Calculated properties

DFT (r2SCAN) predicts that interstitial F at the I2 stacking fault on (0001) in Ti (space group P63/mmc) (remark: this method probably overstates the magnetism) has a distance between fluorine and its closest atom at the energetically most favorable site in the fault of 2.179 Å, a F nearest-neighbour distance far from the fault plane of 2.153 Å and a defect relaxation volume away from the fault, in the bulk-like region of 5.8 Å³. DFT (r2SCAN) gives Ar at the (10-12)[1-210] symmetric tilt grain boundary of hcp Ru (area per solute atom of 0.69 nm²) (remark: not checked against measurements) a segregation energy to the free surface, referenced to a substitutional solute in bulk Ru, without solute migration to another surface site after cleavage (negative favours segregation) of -6.90 eV. RPBE//r2SCAN+rVV10 predicts that the etch step (*Ge)2(*GeH)Ge• + CH3Cl(g) → (*Ge)2(*GeH)GeCl + CH3(g) (the dangling bond taking Cl from CH3Cl) on (100) germanium with a 2×1 dimer reconstruction and every dimer atom singly H-terminated (computational cell spanning 1.28 nm² in the surface plane) (remark: r2SCAN+rVV10 missed its lab check on barriers; semilocal DFT tends to lower or remove radicals' barriers) has an activation energy Ea with respect to the adsorbed reactant state of 0.34 eV, a transition-state energy relative to the separated reactants of 0.53 eV, a reverse barrier from the adsorbed products of 0.28 eV and an overall activation barrier including desorption (largest uphill energy difference from any state to a later one) of 0.53 eV. binary-encounter-Bethe (BEB) theory on G0W0 levels//ωB97X-D3(BJ) gives gaseous GaBr3(thf) (name: tribromo(tetrahydrofuran)gallium) (remark: this method missed its lab check) a peak electron-impact TICS of 27.4 Å². HSE06 at r2SCAN's lattice gives Ta on Hf's site next to interstitial H in HfO2 (space group Pca21) (charge -1, C1 symmetry, local vibrational mode: the 2nd highest of 3) a harmonic frequency of 1477 cm^-1. PBE0-D3(BJ)//ωB97X-D3(BJ) gives the gas-phase ligand exchange Hf(N(CH3)2)4 + AlCl3 → Hf(N(CH3)2)3Cl + Al(N(CH3)2)Cl2 (remark: not checked against measurements) a ΔH_rxn at 298 K of -65.5 kJ mol⁻¹. r2SCAN+rVV10 predicts that the reaction H* + H* → H2(g) (recombinative desorption) at two neighbouring top atoms (Al-H and Al-H) on H-covered AlN(0001) (H on three top atoms in four, 1.00 nm² cell) (remark: its k-points omit Γ, so the gap may be too wide) has a highest occupied orbital energy E_HOMO of the unreacted slab (vacuum level at zero) of -8.14 eV, a vacuum-aligned lowest empty level of the slab before the surface reaction of -4.12 eV, a vacuum-aligned highest occupied eigenvalue of the slab in the final state without any gas-phase product of -5.60 eV and an E_LUMO of the reacted slab vs. vacuum (any gas-phase product removed) of -4.24 eV. rev-vdW-DF2 predicts that the reaction Mo(NH3)Br3* → Mo(HBr)(NH2)Br2* on Mo/N-terminated β-Mo2N(001) (remark: the barrier may be too low, as DFT didn't follow the whole path; the barrier may be far too high, as the path may not begin at the reactant's lowest pose) has a N–H distance in the transition state, breaking bond of 2.13 Å, a dTS(Br-H), forming bond of 1.45 Å, an abs(ν_imag) at the TS, rigid slab of 298 cm^-1, a q_ads(TS), net Bader charge of -0.56 e and a zero-point energy contribution to the forward activation barrier of -0.16 eV. ωB97M(2) with measured sublimation enthalpies and rev-vdW-DF2's formation energy of the solid predicts that the reaction 5 TiCpCl3(g) + 31/4 Si3H8(g) → Ti5Si3(s) + 5 cyclo[CH(SiH3)CHCHCHCH](g) + 15/2 SiCl2(g) + 8 H2(g) + 31/4 SiH4(g) (remark: the same calculation in ωB97M-V missed its lab check) has a ΔH(298 K) of reaction of 12.60 eV. rev-vdW-DF2 predicts that the reaction Al(dmap)(CH3)2* → Al(dmap)(CH3)* + CH3* on Al/Cu-terminated η2-CuAl(001) (axes b < c < a) (dmap: 1-dimethylamino-2-propoxide) has an Al–C distance in the transition state, breaking bond of 2.70 Å, an abs(ν_imag) at the TS, rigid slab of 59 cm^-1, a q_ads(TS), net Bader charge of -0.56 e and a zero-point energy contribution to the forward activation barrier of -0.01 eV. optB86b-vdW predicts that SnSSe(S-Sn-Se)/ZrSe2 in AbC BcA stacking, SnSSe on top and its atoms listed from the bottom (stacking written from the bottom layer up, anion sites capitalized, lattice mismatch fully accommodated by strain) (remark: not checked against measurements; rough, as the gap is nearly or fully closed; sensitive to the choice of valence shells) has a relative stacking energy (AbC AbC taken as zero) of 27.06 meV per unit cell and a d_int (distance between the layers' facing atomic planes) of 3.047 Å. PBEsol ΔSCF on HSE06 geometries predicts that an added Al atom (bonded to 5 O at 1.81 to 1.87 Å; 1.9 Å into the orthorhombic Hf0.5Zr0.5O2 from the interface) at an O vacancy with 2 Al in place of Zr and Hf beside it (charge 0; 1.2 Å into the orthorhombic Hf0.5Zr0.5O2 from the interface) in a stack of o-Hf0.5Zr0.5O2(100)/a-SiO2 heterostructure (remark: atoms' shifts narrowly missed their lab check; one small model of the interface; the alloy is an ordered stand-in) has a core-level Al 2p binding energy (from the valence band maximum of orthorhombic Hf0.5Zr0.5O2, calibrated to one measured line) of 72.76 eV. harmonic transition-state theory on optB88-vdW//rev-vdW-DF2 predicts that bond scission in SiCl4* yielding SiCl3* + Cl* on Si-terminated Mo3Si(110) after adsorption of an additional 5.9 Si atoms nm⁻² (1.35 nm² of surface per periodic cell) (remark: the same calculation in rev-vdW-DF2 missed its lab check on clean surfaces' barriers) has a log10 k_fwd (s⁻¹) at 200 °C of 0.5, a log10 k_fwd (s⁻¹) at 300 °C of 2.5, a log10 k_fwd (s⁻¹) at 400 °C of 4.0, a log10 of the reverse rate constant in s⁻¹ at 300 °C, per site at unit coverages of 1.6 and a log₁₀ of the surface reaction probability per collision from the gas phase at 300 °C of -8.9. DFT (PBEsol) gives polar orthorhombic (Pca21) ZrO2 with La on 3.12% of the cation sites and V on 3.12% of the cation sites (stress-free, one SQS (Zr30LaVO64), homogeneous switching, polar layers become spacers and spacers become polar) (remark: the same calculation in r2SCAN+rVV10 missed its lab check; real films switch at far lower fields) an intrinsic coercive field from max. dE/dP along the path, forward switching of 6.7 MV/cm and a backward intrinsic coercive field (maximum-slope estimate from the switching path) of 7.6 MV/cm. RPBE//rev-vdW-DF2 gives the reaction Mo(CH2CHCH2)Cp(CO)2* → Mo(cyclo[CCHCHCHCH])(CH2CHCH2)(CO)2* + H* on Mo(110) precovered with 9.1 CO per nm² (1.75 nm² of surface per periodic cell) (remark: the barrier may be far too high, as the path may not begin at the reactant's lowest pose; the reactant is unbound in this method, so this means little) an activation energy from the adsorbed reactant of 2.63 eV. LAK ΔSCF on r2SCAN geometries predicts that an O atom (neighbours Zn at 1.93 Å (which has 4 O), Zn at 1.97 Å (4 O), Zn at 1.98 Å (4 O), Zn at 2.40 Å (4 O); 2.7 Å from the defect) at an O vacancy holding one H (charge +1; as H on metal; the missing O was bonded to 4 Zn; nearest metals Zn at 1.9 Å, Zn at 2.0 Å, Zn at 2.0 Å, Zn at 3.0 Å and Zn at 3.5 Å) in a-InZnO (In:Zn = 1:3) (remark: not checked against measurements; a learned potential made the glass; without the cell's charged background, about 0.2 eV higher per unit of positive charge) has an O 1s core-level binding energy shift relative to the O average in the defect-free film of 0.16 eV.